First-principles data

Q: What does CHGNet 0.3.0 (machine-learned potential) give for Ba₃SrNi₂P₂O₁₂ (P4̄m2, #115)?
A: The lowest ω_opt(Γ) (< 0 if imaginary) is 62.21 cm-1.

Task: estimate the PBEsol result for Na2InGaTe4 (I-42m).
Answer: lowest ω_opt(Γ) (< 0 if imaginary) 33.35 cm-1

Task: estimate the LDA result for Hf₅FeZn₄ (P4/mmm, #123).
Answer: lowest ω_opt(Γ) (< 0 if imaginary) 37.42 cm-1

Q: What does PBEsol give for HfW₃C₂N₂ (R3̄m, #166)?
A: The lowest ω_opt(Γ) (< 0 if imaginary) is 19.05 cm-1.

Task: estimate the MACE-MPA-0 (machine-learned potential) result for BaTaCoO₆ (P312, #149).
Answer: lowest ω_opt(Γ) (< 0 if imaginary) 35.46 cm-1

Task: estimate the LDA result for β-brass (CuZn) (Pm-3m) (+0.75% biaxial strain in the (111) plane).
Answer: lowest ω_opt(Γ) (< 0 if imaginary) 228.3 cm-1

Q: What does PBEsol give for BaSrCa₂Se₈ (P422, #89)?
A: The lowest ω_opt(Γ) (< 0 if imaginary) is 30.74 cm-1.

Task: estimate the MACE-MPA-0 (machine-learned potential) result for CsNaOsO₄ (I4̄, #82).
Answer: lowest ω_opt(Γ) (< 0 if imaginary) 65.07 cm-1